* GaP, point defect Cu_i, q = +1, defect density 1×10²⁰ cm⁻³, RTA at 300 K, without phonon-carrier scattering: PBEsol (partly with r2SCAN force constants) + T-matrix and Boltzmann transport (remark: the same calculation in r2SCAN missed its lab check on dopants that give free carriers; the defect's scattering is probably a little low; may not be converged in the phonon mesh) frequency below which phonons contribute 50% of κ_L 1.3 THz, phonon mean free path ℓ at which the normalised accumulated κ is 50% 450 nm